- amorphous Al2O3 with 7.2 F per nm², reaction Al(OCH3)2* + F* + CH3OH(g) → Al(OCH3)3* + HF(g) at a top Al atom (originally bonded to 2 O and 2 F), 1.11 nm² cell: r2SCAN+rVV10 (remark: not checked against measurements; a state may be metastable; one patch of a glass that a learned potential made; the surface is metastable, as it has a lower form) reaction energy of ligand uptake 0.90 eV
- ScF3(100), fivefold site, reaction Sc(Me2amd)* + F* + H(Me2amd)(g) → Sc(Me2amd)2* + HF(g) (Me2amd = N,N'-dimethylacetamidinate) at a top Sc atom (originally bonded to 5 F), in-plane supercell area: 1.62 nm2: r2SCAN+rVV10 (remark: not checked against measurements; a state may be metastable; crowded by its periodic images) reaction energy of ligand uptake 1.40 eV
- amorphous form of AlF3, reaction Al(acac)2* + F* + Sn(acac)2(g) → Al(acac)3* + SnF(acac)(g) at a top Al atom (originally bonded to 5 F), in-plane supercell area: 1.39 nm2: RPBE//r2SCAN+rVV10 (remark: not checked against measurements; a state may be metastable; crowded by its periodic images; one site of one small amorphous model) reaction energy of ligand uptake 1.11 eV
- HfF4 (100), reaction Hf(OCH3)2* + F* + Si(CH3)3(OCH3)(g) → Hf(OCH3)3* + SiF(CH3)3(g) at a top Hf atom (originally bonded to 6 F), in-plane supercell area: 1.52 nm2: ωB97M-V//r2SCAN+rVV10 (remark: not checked against measurements; a state may be metastable) reaction energy of ligand uptake -0.14 eV
- InF3 (01-12), reaction In(NMe2)2* + F* + Ga(NMe2)3(g) → In(NMe2)3* + GaF(NMe2)2(g) at a top In atom (originally bonded to 6 F), in-plane supercell area: 1.17 nm2: rev-vdW-DF2//r2SCAN+rVV10 (remark: not checked against measurements; a state may be metastable) reaction energy of ligand uptake -0.09 eV
- amorphous HfF4, reaction HfI3* + F* + SiI4(g) → HfI4* + SiFI3(g) at a top Hf atom (originally bonded to 6 F), 1.39 nm² cell: RPBE//r2SCAN+rVV10 (remark: not checked against measurements; a state may be metastable; one site of one small amorphous model) reaction energy of ligand uptake 0.50 eV
- F-terminated m-ZrO2(-111) (18.0 F nm⁻²), reaction Zr(C2H5)3* + F* + Zn(C2H5)2(g) → Zr(C2H5)4* + ZnF(C2H5)(g) at a top Zr atom (originally bonded to already come out onto the surface, 6.4 Å from its site, and has 6 F), rebuilt surface, 1.33 nm² simulation cell: ωB97M-V//r2SCAN+rVV10 (remark: not checked against measurements; includes a rearrangement of the surface; the surface has many rebuilt forms, and lower ones may exist; the surface is metastable, as it has a lower form) reaction energy of ligand uptake 1.61 eV
- fluorinated hexagonal wurtzite (P6_3mc) ZnO(10-10) with 11.9 F/nm², reaction Zn* + F* + H(Me2amd)(g) → Zn(Me2amd)* + HF(g) (Me2amd = N,N'-dimethylacetamidinate) at a top Zn atom (originally bonded to 4 F and 1 O), in-plane supercell area: 1.34 nm2: rev-vdW-DF2//r2SCAN+rVV10 (remark: not checked against measurements; the surface is metastable, as it has a lower form) reaction energy of ligand uptake -0.41 eV